Formula, Space group, Case, Method, Remark, Result
beta-Ga2O3, C2/m, "Ca dopant on a Ga site (Ca_{Ga}), 6-fold O-coordinated Ga site, mean distance 2.00 Å, total magnetic moment 2 μB for q = +1 and 1 μB for q = 0, metastable configuration for q = 0", HISS, "the host also self-traps holes; such barriers missed their lab check, and real ones can be far lower", "height of the crossing point above the initial-state minimum in the configuration coordinate diagram, hole capture at q = 0 0.02 eV; Marcus barrier height for hole trapping at the defect with charge 0 0.02 eV"
alpha-Al2O3, R-3c, "interstitial W, net spin 0 μB at charge +6 and 1 μB at charge +5, in a metastable form at charge +5", HISS, "the same atoms are lower as another defect; one charge is never the lowest (negative U); an unsure charge correction; such barriers missed their lab check, and real ones can be far lower", "height of the crossing point above the initial-state minimum in the configuration coordinate diagram, hole capture at q = +5 0.07 eV; Marcus barrier height for hole trapping at the defect with charge +5 0.07 eV"
baddeleyite (ZrO2), -, "C dopant on an O site (C_{O}), 4-fold Zr-coordinated O site, mean distance 2.21 Å, total magnetic moment 0 μB for q = 0 and 1 μB for q = -1, metastable configuration for q = 0", r²SCAN, "one charge is never the lowest (negative U); a lower electronic state was found; one vibration describes it poorly; from an extrapolated curve; such barriers missed their lab check, and real ones can be far lower", "height of the crossing point above the initial-state minimum in the configuration coordinate diagram, electron capture at q = 0 0.13 eV"
2H-AlN, -, "N self-interstitial (N_{i}), M_tot = 1 μ_B at q = +2, M_tot = 2 μ_B at q = +1", r²SCAN, "one charge would lose its carrier to a band; such barriers missed their lab check, and real ones can be far lower", "height of the crossing point above the initial-state minimum in the configuration coordinate diagram, hole capture at q = +1 0.23 eV"
m-HfO2, -, "Lu–Lu complex (Lu_{Hf}–Lu_{Hf}), spin state with total moment 0 μB for defect charge 0 and 1 μB for defect charge -1, metastable form of the defect at charge -1", DD-r²SCAN, "one charge is never the lowest (negative U); the carrier changes its orbital on the way; one vibration describes it poorly; from an extrapolated curve; such barriers missed their lab check, and real ones can be far lower", "height of the crossing point above the initial-state minimum in the configuration coordinate diagram, electron capture at q = 0 0.00 eV; E_b (Marcus), electron capture, q = 0 0.09 eV"
InGaZnO4, P2/m, "N–Si complex (N_{O}–Si_{Ga}), ordered-cation model, O site with local environment Ga×2, Zn×2, mean 2.03 Å, N↑ − N↓ equivalent to 1 μB at q = +3 and 0 μB at q = +2", r²SCAN, "the pair isn't bound at some charges; one charge would lose its carrier to a band; such barriers missed their lab check, and real ones can be far lower", "height of the crossing point above the initial-state minimum in the configuration coordinate diagram, hole capture at q = +2 0.53 eV"
beta-Si3N4, -, "C–Ti complex (C_{Si}–Ti_{Si}), spin state with total moment 1 μB for defect charge -1 and 0 μB for defect charge -2, metastable form of the defect at charge -2", r²SCAN, "it has rearranged away from the named sites; a lower electronic state was found; one vibration describes it poorly; such barriers missed their lab check, and real ones can be far lower", "height of the crossing point above the initial-state minimum in the configuration coordinate diagram, electron capture at q = -1 0.00 eV; E_b (Marcus), electron capture, q = -1 0.00 eV; Marcus barrier height for hole trapping at the defect with charge -2 0.75 eV"
zincblende BN, -, "H in an interstitial position (H_{i}), spin state with total moment 1 μB for defect charge 0 and 0 μB for defect charge -1, metastable form of the defect at charge -1", DD-r²SCAN, "such barriers missed their lab check, and real ones can be far lower", "height of the crossing point above the initial-state minimum in the configuration coordinate diagram, electron capture at q = 0 0.00 eV; E_b (Marcus), electron capture, q = 0 0.00 eV"
wurtzite ZnO, P63mc, "S dopant on an O site (S_{O}), M_tot = 0 μ_B at q = +2, M_tot = 1 μ_B at q = +1", HSE, "one charge is never the lowest (negative U); one vibration describes it poorly; from an extrapolated curve; such barriers missed their lab check, and real ones can be far lower", "height of the crossing point above the initial-state minimum in the configuration coordinate diagram, electron capture at q = +2 0.07 eV; E_b (Marcus), electron capture, q = +2 0.01 eV; Marcus barrier height for hole trapping at the defect with charge +1 0.56 eV"
wurtzite GaN, -, "Mg–vacancy complex (Mg_{Ga}–V_{N}), M_tot = 0 μ_B at q = +2, M_tot = 1 μ_B at q = +1", r²SCAN, "one charge is never the lowest (negative U); from an extrapolated curve; such barriers missed their lab check, and real ones can be far lower", "height of the crossing point above the initial-state minimum in the configuration coordinate diagram, electron capture at q = +2 0.40 eV"
zincblende ZnS, -, "Ag dopant on a Zn site (Ag_{Zn}), M_tot = 2 μ_B at q = +1, M_tot = 1 μ_B at q = 0", HSE, "from an extrapolated curve; such barriers missed their lab check, and real ones can be far lower", "height of the crossing point above the initial-state minimum in the configuration coordinate diagram, hole capture at q = 0 0.03 eV; Marcus barrier height for hole trapping at the defect with charge 0 0.03 eV"
cubic Y2O3, Ia-3, "Si on Y's site, on the Y site with 6 O neighbours at a mean 2.28 Å, net spin 1 μB at charge 0 and 0 μB at charge -1, in a metastable form at charge 0", HSE, "it has rearranged away from the named sites; one charge is never the lowest (negative U); such barriers missed their lab check, and real ones can be far lower", "height of the crossing point above the initial-state minimum in the configuration coordinate diagram, electron capture at q = 0 0.04 eV; E_b (Marcus), electron capture, q = 0 0.03 eV"
ZB GaAs, -, "W in an interstitial position (W_{i}), M_tot = 1 μ_B at q = +1, M_tot = 0 μ_B at q = 0", HSE, "such barriers missed their lab check, and real ones can be far lower", "height of the crossing point above the initial-state minimum in the configuration coordinate diagram, electron capture at q = +1 0.17 eV; E_b (Marcus), electron capture, q = +1 0.08 eV; Marcus barrier height for hole trapping at the defect with charge 0 0.84 eV"
c-Si, -, "substitutional Cd impurity (Cd_{Si}), M_tot = 1 μ_B at q = -1, M_tot = 0 μ_B at q = -2", DD-r²SCAN, "the carrier changes its orbital on the way; such barriers missed their lab check, and real ones can be far lower", "height of the crossing point above the initial-state minimum in the configuration coordinate diagram, electron capture at q = -1 0.07 eV; E_b (Marcus), electron capture, q = -1 0.09 eV; Marcus barrier height for hole trapping at the defect with charge -2 0.96 eV"
bixbyite In2O3, Ia-3, "Zn dopant on an In site (Zn_{In}), In site, CN = 6 (O), d_avg = 2.19 Å, M = 2 μB (q = +1), 1 μB (q = 0)", HSE, "the same atoms are lower as another defect; from an extrapolated curve; such barriers missed their lab check, and real ones can be far lower", "height of the crossing point above the initial-state minimum in the configuration coordinate diagram, electron capture at q = +1 0.21 eV"
cubic Sc2O3, Ia-3, "vacancy of Sc, on the Sc site with 6 O neighbours at a mean 2.12 Å, net spin 1 μB at charge +2 and 0 μB at charge +1", r²SCAN, "the same atoms are lower as another defect; the spin is unsure; may be a broken-symmetry spin state; from an extrapolated curve; such barriers missed their lab check, and real ones can be far lower", "height of the crossing point above the initial-state minimum in the configuration coordinate diagram, hole capture at q = +1 0.18 eV; Marcus barrier height for hole trapping at the defect with charge +1 0.18 eV"
HfZrO4, Pc, "La dopant on a Zr site (La_{Zr}), M_tot = 2 μ_B at q = +1, M_tot = 1 μ_B at q = 0", HSE, "the same atoms are lower as another defect; from an extrapolated curve; such barriers missed their lab check, and real ones can be far lower", "height of the crossing point above the initial-state minimum in the configuration coordinate diagram, electron capture at q = +1 2.27 eV"
tetragonal SrTiO3, I4/mcm, "Rh on Ti's site, net spin 3 μB at charge +2 and 2 μB at charge +1", HSE, "depends on the cell's size; may include a distortion of the host itself; from an extrapolated curve; such barriers missed their lab check, and real ones can be far lower", "height of the crossing point above the initial-state minimum in the configuration coordinate diagram, electron capture at q = +2 1.27 eV"
cubic diamond (C), -, "Ge–H complex (Ge_{C}–H_{i}), spin state with total moment 1 μB for defect charge 0 and 0 μB for defect charge -1, metastable form of the defect at charge 0", HISS, "the pair isn't bound at some charges; such barriers missed their lab check, and real ones can be far lower", "height of the crossing point above the initial-state minimum in the configuration coordinate diagram, electron capture at q = 0 1.76 eV"
α-quartz GeO2, P3121, "vacancy on the O sublattice (V_{O}), spin state with total moment 1 μB for defect charge +1 and 0 μB for defect charge 0, metastable form of the defect at charge +1", DD-r²SCAN, "one charge is never the lowest (negative U); such barriers missed their lab check, and real ones can be far lower", "height of the crossing point above the initial-state minimum in the configuration coordinate diagram, electron capture at q = +1 1.52 eV; E_b (Marcus), electron capture, q = +1 1.95 eV; height of the crossing point above the initial-state minimum in the configuration coordinate diagram, hole capture at q = 0 0.31 eV; Marcus barrier height for hole trapping at the defect with charge 0 0.05 eV"
hexagonal La2O3, P-3m1, "C on La's site, net spin 1 μB at charge -4 and 0 μB at charge -5", HISS, "the same atoms are lower as another defect; an unsure charge correction; such barriers missed their lab check, and real ones can be far lower", "height of the crossing point above the initial-state minimum in the configuration coordinate diagram, electron capture at q = -4 0.02 eV; E_b (Marcus), electron capture, q = -4 0.01 eV"
zincblende SiGe, F-43m, "C–H complex (C_{Si}–H_{i}), alloy with ordered site occupancy, spin-only moment 1 μ_B at charge state 0, 0 μ_B at charge state -1, higher-energy metastable configuration at charge state -1", r²SCAN, "the same atoms are lower as another defect; such barriers missed their lab check, and real ones can be far lower", "height of the crossing point above the initial-state minimum in the configuration coordinate diagram, electron capture at q = 0 0.00 eV; E_b (Marcus), electron capture, q = 0 0.00 eV; Marcus barrier height for hole trapping at the defect with charge -1 0.46 eV"
zinc-blende ZnSe, F-43m, "As on Se's site, net spin 1 μB at charge 0 and 0 μB at charge -1", HISS, "the carrier changes its orbital on the way; from an extrapolated curve; such barriers missed their lab check, and real ones can be far lower", "height of the crossing point above the initial-state minimum in the configuration coordinate diagram, hole capture at q = -1 0.10 eV"
zinc-blende InP, F-43m, "Ti on In's site, net spin 0 μB at charge +1 and 1 μB at charge 0", HSE, "such barriers missed their lab check, and real ones can be far lower", "height of the crossing point above the initial-state minimum in the configuration coordinate diagram, electron capture at q = +1 0.45 eV; E_b (Marcus), electron capture, q = +1 0.40 eV; height of the crossing point above the initial-state minimum in the configuration coordinate diagram, hole capture at q = 0 0.20 eV; Marcus barrier height for hole trapping at the defect with charge 0 0.19 eV"
alpha-Ge, -, "vacancy–O complex (V_{Ge}–O_{i}), M_tot = 0 μ_B at q = 0, M_tot = 1 μ_B at q = -1", DD-r²SCAN, "from an extrapolated curve; such barriers missed their lab check, and real ones can be far lower", "height of the crossing point above the initial-state minimum in the configuration coordinate diagram, electron capture at q = 0 0.38 eV; height of the crossing point above the initial-state minimum in the configuration coordinate diagram, hole capture at q = -1 0.09 eV"
3C-SiC, -, "Mg dopant on a Si site (Mg_{Si}), M_tot = 2 μ_B at q = 0, M_tot = 1 μ_B at q = -1", DD-r²SCAN, "the carrier changes its orbital on the way; from an extrapolated curve; such barriers missed their lab check, and real ones can be far lower", "height of the crossing point above the initial-state minimum in the configuration coordinate diagram, hole capture at q = -1 0.36 eV"
alpha-quartz SiO2, P3221, "S–H complex (S_{O}–H_{i}), spin state with total moment 1 μB for defect charge 0 and 0 μB for defect charge -1, metastable form of the defect at charge -1", r²SCAN, "one charge is never the lowest (negative U); one vibration describes it poorly; such barriers missed their lab check, and real ones can be far lower", "height of the crossing point above the initial-state minimum in the configuration coordinate diagram, electron capture at q = 0 0.00 eV; E_b (Marcus), electron capture, q = 0 0.00 eV"
molybdenite (MoS2), P63/mmc, "Ti dopant on a Mo site (Ti_{Mo}), M_tot = 0 μ_B at q = 0, M_tot = 1 μ_B at q = -1", r²SCAN, "such barriers missed their lab check, and real ones can be far lower", "height of the crossing point above the initial-state minimum in the configuration coordinate diagram, hole capture at q = -1 0.27 eV; Marcus barrier height for hole trapping at the defect with charge -1 0.24 eV"
rutile SnO2, P42/mnm, "Re on Sn's site, net spin 0 μB at charge +3 and 1 μB at charge +2", r²SCAN, "one charge would lose its carrier to a band; such barriers missed their lab check, and real ones can be far lower", "height of the crossing point above the initial-state minimum in the configuration coordinate diagram, electron capture at q = +3 0.43 eV; E_b (Marcus), electron capture, q = +3 0.46 eV; height of the crossing point above the initial-state minimum in the configuration coordinate diagram, hole capture at q = +2 0.30 eV; Marcus barrier height for hole trapping at the defect with charge +2 0.30 eV"
anatase TiO2, I41/amd, "Co dopant on a Ti site (Co_{Ti}), spin state with total moment 3 μB for defect charge 0 and 4 μB for defect charge -1, metastable form of the defect at charge 0", HSE, "the same atoms are lower as another defect; a lower electronic state was found; the host also self-traps holes; such barriers missed their lab check, and real ones can be far lower", "height of the crossing point above the initial-state minimum in the configuration coordinate diagram, hole capture at q = -1 0.00 eV; Marcus barrier height for hole trapping at the defect with charge -1 0.00 eV"
zincblende GaP, -, "Sb dopant on a Ga site (Sb_{Ga}), M_tot = 0 μ_B at q = +2, M_tot = 1 μ_B at q = +1", r²SCAN, "from an extrapolated curve; such barriers missed their lab check, and real ones can be far lower", "height of the crossing point above the initial-state minimum in the configuration coordinate diagram, electron capture at q = +2 1.31 eV"
MgO, Fm-3m, "N dopant on an O site (N_{O}), M_tot = 1 μ_B at q = +4, M_tot = 0 μ_B at q = +3", DD-r²SCAN, "it has rearranged away from the named sites; an unsure charge correction; such barriers missed their lab check, and real ones can be far lower", "height of the crossing point above the initial-state minimum in the configuration coordinate diagram, hole capture at q = +3 0.03 eV; Marcus barrier height for hole trapping at the defect with charge +3 0.03 eV"